(110) intermetallic TiAu3Zn2 surface (space group No. 123), 10.8 Å thick / LDA (remark: doubtful) / spin polarisation near the Fermi level 1.68 %
LaTiAlGe2 (space group I-4m2), (100) surface, 6.1 Å film / PBEsol / work function 3.92 eV
AgTe3I (space group No. 53), Sb_Te (3-fold site), sublattice concentration 1/24 / WC / calculated widest gap near the Fermi level 0.636 eV / calculated gap between filled and empty levels 0.000 eV
Ti2Ag (space group I4/mmm), Sb substituting for Ti, 1 in 18 / HSE06 / density of states within about 0.4 eV of the Fermi level 0.489 states/eV per atom
Al2In2PSb3 (space group No. 115) / r2SCAN / lattice constant a 4.387 Å / lattice constant c 12.41 Å
KAu2PSe4 (space group I222) / PBE0 / calculated band gap 2.48 eV
Zn3Mg3SeO5 (space group No. 155) / PBEsol / energy of formation -1.73 eV/atom
magnesium ruthenium arsenide MgRuAs (space group No. 189), (10-10) slab, 11.6 Å thick / HSE12 / calculated band gap 0.00 eV
SrCuInS3 (space group Cmcm), Te substituting for S (6-fold site), 1 in 18 / HSE06 / calculated widest gap near the Fermi level 1.345 eV / calculated gap between filled and empty levels 1.345 eV
(110) intermetallic Ca3MgIn4 surface (space group No. 123), 7.9 Å thick / HSE06 (remark: doubtful: the cell's symmetry or starting geometry may have kept it from a lower structure) / work function 3.49 eV
In4Cu4TeSe3S4 (space group No. 1) / LDA (remark: doubtful: it includes the strain energy of another functional's geometry) / energy of formation -0.45 eV/atom
nickel tin arsenide Ni2SnAs (space group No. 59), (001) slab, 13.0 Å thick / LDA / work function 4.62 eV
AlGa6PAs6 (space group No. 160), neutral Cu_i, 42-site supercell / HSE06 (remark: doubtful) / net spin moment of the cell 0.500 μB / largest spin moment on one atom 0.039 μB
calcium iron nitride Ca3FeN3 (space group No. 63), (001) slab, 9.9 Å thick / MS1 (remark: doubtful: it includes the strain energy of another functional's geometry) / surface energy 0.81 J/m2
intermetallic Rh4Pd, (001) film, film thickness ~14 Å, {110}-oriented with respect to the parent cubic axes, Co in place of the outermost Rh / PBEsol / work function 4.56 eV
(110) half-Heusler PbPtHf surface (space group No. 216), 4.5 Å thick / HSE06 (remark: doubtful: it includes the strain energy of another functional's geometry) / surface energy 1.45 J/m2
Ba4RhO6 (space group I4/mmm) / HSEsol (remark: doubtful: the run may have ended in a false, metastable or unconverged electronic or spin state) / density of states within about 0.4 eV of the Fermi level 0.283 states/eV per atom
cesium potassium cadmium phosphide Cs2K2CdP2 (space group No. 166), (11-20) slab, 5.8 Å thick / SevenNet-0 (machine-learned potential) / surface energy 0.14 J/m2
cesium cobalt fluoride CsCoF3 (space group No. 194), (11-20) slab, 9.3 Å thick / r2SCAN (remark: doubtful: the reference from which the result counts may be unsound) / surface energy 0.18 J/m2
Sc3Ir2Cu (space group P4/mmm), (110) surface, 6.7 Å film / HSE06 (remark: doubtful: it includes the strain energy of another functional's geometry) / surface energy 1.74 J/m2
Cu2Al (space group I41/amd), (001) surface, 5.6 Å film / EAM (force field) / surface energy 1.36 J/m2
BaAlSnH, (11-20) film, about 11 Å thick (on the ordered crystal's own axes), with F for the outermost H / HISS / electron affinity 3.26 eV
AlB6N7 (space group No. 5), neutral V_N (site 3 of 4), 56-atom supercell, referenced to the pure elements / r²SCAN+D3(BJ) / defect formation energy 7.69 eV
americium oxychloride (space group No. 129), neutral Li_i, 24-site supercell / r2SCAN (remark: doubtful) / density of states within about 0.4 eV of the Fermi level 0.744 states/eV per atom / spin polarisation near the Fermi level 100 %
Y2FeZnC (space group P4/mmm), neutral Y-on-Zn antisite, 30-atom cell / LDA / density of states within about 0.4 eV of the Fermi level 0.631 states/eV per atom / largest spin moment on one atom 0.004 μB
Ti12RuSi23 (space group P2) / r2SCAN / density of states within about 0.4 eV of the Fermi level 0.396 states/eV per atom
intermetallic MgScCu2 (space group No. 225) / PET-OMat-S (machine-learned potential) (remark: without LO-TO splitting) / top optical phonon 268 cm-1
Ga4GeSb2Te (space group No. 121), Bi_Sb, sublattice concentration 1/10 / r2SCAN / substitution energy 0.51 eV
Ag2SbTe2Se (space group No. 8) / HSE12s / density of states within about 0.4 eV of the Fermi level 0.554 states/eV per atom
zirconium copper arsenide Zr6CuAs2 (space group No. 189), (10-10) slab, 12.8 Å thick / LDA / density of states within about 0.2 eV of the Fermi level 1.033 states/eV per atom
hexagonal zinc metatitanate / PET-MAD-S 1.6+D3(BJ) (machine-learned potential) / shear modulus (Hill average) 63.89 GPa / Young's modulus (Hill average) 172.0 GPa / elastic constant C11 330.8 GPa / elastic constant C12 163.8 GPa / elastic constant C13 112.1 GPa / elastic constant C33 265.3 GPa
scandium selenide Sc8Se (space group No. 189) / PET-MAD-S 1.6 (machine-learned potential) / volume 23.3 Å³/atom